Crystal, Space group, System, Method, Remark, Result
surface reaction hfac(ads) + CH3OH(ads) → Hhfac(ads) + CH3O(ads) on Ir(100), -, "Hhfac: hexafluoroacetylacetone (enol), hfac: hexafluoroacetylacetonate", harmonic transition-state theory on r²SCAN+rVV10//rev-vdW-DF2, the same calculation in rev-vdW-DF2 missed its lab check on barriers, "log10(kf/s⁻¹) at 200 °C, per site at unit coverages 8.7; log10(kf/s⁻¹) at 300 °C, per site at unit coverages 9.1; log10(kf/s⁻¹) at 400 °C, per site at unit coverages 9.5; base-10 logarithm of the per-site reverse rate constant in s⁻¹ at 300 °C and unit coverages 6.8"
rutile GeO2, P42/mnm, "interstitial K, in the lowest form on its migration path", DFT (PBEsol), not checked against measurements, "trace of the relaxation volume tensor for q = +1, EF at the VBM 25.8 Å3; relaxation volume at charge +1, Fermi level at the bottom of the conduction band 34.1 Å3"
H-terminated Ge(110) (one H per top Ge atom) with 8.8 H per nm² replaced by Br, -, 1.36 nm² slab cell, r²SCAN+rVV10, "a rebuilt layer, which a real surface needn't reach; this method missed its lab check on level shifts", "vacuum-referenced VBM of the slab's upper half -5.86 eV; lowest unoccupied state in the upper half of the slab, referenced to the vacuum level -4.99 eV"
interstitial B at the (111) twin boundary in MnP-type NiSi, -, 0.88 solute atoms per nm², LAK + Landauer transport, the same calculation in r2SCAN missed its lab check on pure metals' clean boundaries; may not be converged, excess specific resistance relative to the clean boundary -0.040 fΩ m²; area-normalized resistance 1.58 fΩ m²; mean electron reflectivity 49.0 %; areal Landauer conductance 0.3097 ×10¹⁵ S/m²
"surface step Ru(PF3)2(ads) → Ru(PF3)(ads) + PF3(ads) on RuSi(110) (CsCl type, Ru/Si termination) with 14.4 preadsorbed Si per nm²", -, slab cell with a surface area of 0.97 nm², harmonic transition-state theory on r²SCAN+rVV10//rev-vdW-DF2, "the same calculation in rev-vdW-DF2 missed its lab check on clean surfaces' barriers; the surface itself rearranges; the layer rearranges into a higher form than its reference, and a lower one may exist; the barrier may be too high, as the path starts above the reactants' lowest state", log10 of the rate constant of the forward reaction in s⁻¹ at 200 °C -2.9; log10 of the rate constant of the forward reaction in s⁻¹ at 300 °C 0.1; log10 of the rate constant of the forward reaction in s⁻¹ at 400 °C 2.2
the gas-phase ligand exchange MoO2Br2 + GeH4 → MoH(O)2Br + GeH3Br, -, -, PBE0-D3(BJ)//ωB97X-D3(BJ), not checked against measurements, ΔH_rxn at 298 K 62.5 kJ/mol
luzonite Ga0.75Al0.25As, -, "Bi-for-Al substitution, chemically ordered alloy, elemental reservoirs (Δμi = 0 for all species)", rev-vdW-DF2 with HSE06 band edges, not checked against measurements, E_form (EF at midgap) 2.85 eV; ground-state defect charge for EF − EV = Eg/2 1 e
an intermediate of the gas-phase reaction MoH2Cp2 + Si(OCH3)(OSiH3)3 → MoH(OSi(OSiH3)3)Cp2 + CH4, -, "singlet, whose only reacting bonds are the old Mo-H and the new C-H; second reactant: a molecular model of a methoxy group; surface modeled: silica", ωB97M-V//ωB97X-D3(BJ), not checked against measurements, ΔH_298 with respect to the isolated reactants 70.9 kJ/mol
rutile SnO2, #136, "Ga-for-Sn substitution adjacent to an In-for-Sn substitution, charge -1, spin 1/2, about Cs symmetry, nucleus: O with 1 Ga at 2.13 Å, 1 Sn at 2.16 Å and 1 In at 2.28 Å, with the most spin", hybrid DFT (HSE06), -, p contribution to the site's PAW-sphere spin magnetisation 0.724 electrons
periodic bulk crystal of FeF3, R-3c, etch reaction FeF3(s) + CH4(g) → FeF2(CH3)(g) + HF(g), RPBE//r²SCAN+rVV10, only r2SCAN+rVV10 has a lab check's verdict, overall reaction energy per removed atom 2.14 eV
RhSi, Pnma, "Na migration by the interstitial mechanism, axes b < a < c", optB86b-vdW on r²SCAN geometries, not checked against measurements, "migration energy along [010] 0.96 eV; migration barrier within the (100) plane 1.22 eV; 3D migration barrier 1.59 eV; highest saddle-point energy along the Na diffusion path relative to bulk Na 5.30 eV; true interstitial energy above the ground-state configuration on a host lattice site 0.20 eV; migration barrier for purely interstitial diffusion, without occupying a host lattice site 1.02 eV"
hydroxylated MgO(111) with 13.1 μ-OH per nm², -, "etch step *Mg + *OH + HF(g) + HF(g) → *Mg-F + HF(g) + H2O(g) (HF turning OH into H2O, with a second HF as the proton's relay), A_cell = 0.91 nm²", r²SCAN+rVV10, -, "slab valence band maximum (VBM) including surface states, relative to vacuum, before reaction -3.81 eV; pre-reaction lowest unoccupied energy level of the slab with respect to vacuum -0.59 eV"